InGaZnO4 quenched into the amorphous state at 3 K ps⁻¹, metal atom (of those within 4 Å) whose 1s level changes most at an O vacancy (charge +2)
functional: r2SCAN ΔSCF
remark: not checked against measurements; a learned potential made the glass; without the cell's charged background, about 0.2 eV higher per unit of positive charge; some sites aren't minima in HSE06; some sites include a lasting rearrangement of the glass
Ga 2p ⟨ΔEb⟩ over 6 Ga sites (zero at the mean Ga binding energy of the film without defects): 0.40 eV
minimum Ga 2p core-level binding-energy shift over 6 Ga sites (relative to the Ga mean in the defect-free film): -0.45 eV
Ga 2p core-level binding energy shift relative to the Ga average in the defect-free film (maximum over 6 sites where the atom is Ga): 0.94 eV

3-layer stack of H-MoTe2 in AbA BcB AbA stacking, registry given bottom first, anions in caps, symmetric dual-gate FET doping, electronic T = 300 K, frozen ions, top-minus-bottom vacuum offset with both sides extrapolated to the slab center (halfway between the outermost atoms)
functional: r2SCAN+rVV10
remark: this method missed its lab check
ΔV at nh = 3×10¹³ cm⁻²: 0.0 mV
ΔV at nh = 1×10¹³ cm⁻²: 0.0 mV
ΔV at nh = 0.3×10¹³ cm⁻²: 0.0 mV
potential step at charge neutrality: 0.0 mV
potential step at an electron density of 0.3×10¹³ cm⁻²: 0.0 mV
potential step at an electron density of 1×10¹³ cm⁻²: 0.0 mV

gaseous Ni(CO)4, name: tetracarbonylnickel
functional: binary-encounter-Bethe (BEB) theory on Hartree-Fock orbitals with an ωB97M-V threshold
remark: not checked against measurements; its ionization threshold is unsure; Hartree-Fock's electronic state may differ from DFT's
electron-impact ionisation rate coefficient for Maxwellian electrons at kT = 2 eV: 3.1e-16 m³/s
electron-impact ionisation rate coefficient for Maxwellian electrons at kT = 3 eV: 1.9e-15 m³/s
electron-impact ionisation rate coefficient for Maxwellian electrons at kT = 5 eV: 1.2e-14 m³/s
electron-impact ionisation rate coefficient for Maxwellian electrons at kT = 10 eV: 6.6e-14 m³/s

alpha-quartz SiO2 in P3221, B-F pair (B_Si–F_O), charge 0, atom: O with 1 B at 1.37 Å and 1 Si at 1.62 Å, 1.4 Å from the defect
functional: HSE06 ΔSCF on r2SCAN geometries
remark: such values missed their lab check
O 1s XPS chemical shift relative to the defect-free host: -0.06 eV

third transition state in the aqueous cleavage of the Si-O bond of Si(OPO(OH)2)(OSiH3)2-OSiH3 (a cluster model of SiO2) by water, 3 further explicit waters, in pure water, associative path; at this point: H transfer
functional: ωB97M-V/SMD//B3LYP-D4
Wiberg bond order (WBO) of the silicon–oxygen bond to the leaving group: 0.45
IAO net charge q(Si) of the central atom: 1.87 e
leaving O atom charge (IAO): -0.90 e

O vacancy near the interface of SiO2 on Si0.5Ge0.5(001) strained to Si, 0.9 Å into the Si0.5Ge0.5 from interface 1, total charge 0, reaction: Si-Si + H2 → Si-H + H-Si
functional: hybrid DFT (HSE06)
remark: one path at one site in one model; not checked against measurements
transition-state energy, ETS, with the bare neutral site and H2 in the gas phase as the energy zero: 1.63 eV
formation energy of the final state from the neutral site and gas-phase H2: -0.46 eV

gas-phase dissociative electron attachment e⁻ + MoCp(allyl)(CO) → Mo(allyl)(CO) + Cp⁻
functional: B2GP-PLYP-D3(BJ)//ωB97X-D3(BJ)
remark: not checked against measurements; a ground state's spin is unsure; spin-contaminated
thermochemical threshold Eth(0 K): 2.99 eV

the gas-phase dissociation TiCp(OH)2⁻ → Ti(OH)2 + Cp⁻
functional: ωB97M-V//ωB97X-D3(BJ)
remark: not checked against measurements; a ground state's spin is unsure
D(0 K): 2.23 eV

the first transition state in the aqueous cleavage of the Ge-Sn bond of Ge(OH)3-SnH3 (a cluster model of GeSn) by F⁻, 3 further explicit waters, etchant at 1 mol/L, associative path; at this point: Ge-F forms
functional: B3LYP-D4/C-PCM
Ge-Sn bond distance (bond to the leaving group): 2.605 Å
magnitude of the unstable-mode frequency: 76 cm⁻¹
d(Ge–F) of the forming bond: 2.432 Å
angle between the incoming and leaving groups at the reaction center: 74 degrees

dipolar dissociation (DD) channel e⁻ + BHI → I⁻ + [BH]⁺ + e⁻ (gas phase)
functional: ωB97M-V//ωB97X-D3(BJ)
remark: not checked against measurements
thermochemical threshold Eth(0 K): 9.48 eV

Nb4N3 in I4/mmm, Nb-site Co, most stable of the symmetry-inequivalent sites
functional: optB86b-vdW on r2SCAN geometries
remark: not checked against measurements
solution energy of Co relative to bulk Co and bulk Nb: 2.62 eV

Si-terminated NbSi2(10-12) with an adlayer of CH3C, supercell area of 1.53 nm²
functional: RPBE//rev-vdW-DF2
remark: not checked against measurements; the surface itself rearranges
mean formation energy per adsorbate at 6.5 per nm², against CH4(g) and H2(g): 2.65 eV
mean formation energy per adsorbate at 7.8 per nm², against CH4(g) and H2(g): 2.77 eV
mean formation energy per adsorbate at 9.8 per nm², against CH4(g) and H2(g): 3.09 eV
mean formation energy per adsorbate at 10.4 per nm², against CH4(g) and H2(g): 3.28 eV

non-crystalline Ga-Zn oxide of metal composition Ga:Zn = 1:2, O atom (neighbours Ga at 1.93 Å (which has 4 O), Ga at 1.97 Å (4 O), Zn at 2.05 Å (4 O), Ga at 2.08 Å (4 O); 2.69 Å from the defect) at an O vacancy (charge +2; the missing O was bonded to 2 Ga and 2 Zn; nearest metals Ga at 2.1 Å, Zn at 2.4 Å, Zn at 2.8 Å, Ga at 3.0 Å and Zn at 3.4 Å)
functional: HSE06 on r2SCAN geometries
remark: such values missed their lab check; a learned potential made the glass; includes a lasting rearrangement of the glass
nuclear quadrupole coupling constant C_Q of ¹⁷O: -2.53 MHz
EFG asymmetry parameter η: 0.59

gas-phase reaction Ru(C2H5)Cp(CO)2 + Si(OH)(OSiH3)3 → RuCp(OH)(CO)2 + Si(OSiH3)3(CH2CH3), second reactant: a molecular model of a lone silanol; surface modeled: silica
functional: r2SCAN-D4//ωB97X-D3(BJ)
remark: not checked against measurements
ΔHr(T = 298 K): 127.9 kJ mol⁻¹

zinc-blende InP in F-43m, interstitial Mg, charge +2, no free-carrier scattering
functional: r2SCAN + T-matrix and Boltzmann transport
remark: this method missed its lab check on dopants that give free carriers; the defect's scattering is probably a little low
phonon thermal conductivity at 300 K and a defect density of 1 × 10¹⁷ cm⁻³: 64.1 W m-1 K-1
lattice thermal conductivity at 300 K for a defect concentration of 1 × 10¹⁸ cm⁻³: 63.0 W m-1 K-1
kL (300 K, defect conc. 1e19 cm⁻³): 54.5 W m-1 K-1
phononic thermal conductivity at 300 K with 1 × 10²⁰ defects per cubic centimeter: 30.6 W m-1 K-1
lattice thermal conductivity κL (300 K, 1e21 defects/cm³): 14.3 W m-1 K-1

CH2OH(a) → HCHO(a) + H(a) on CoSi2(110)-Co/Si
functional: optB88-vdW//rev-vdW-DF2
remark: the same calculation in rev-vdW-DF2 missed its lab check
activation energy from the adsorbed reactant: 0.39 eV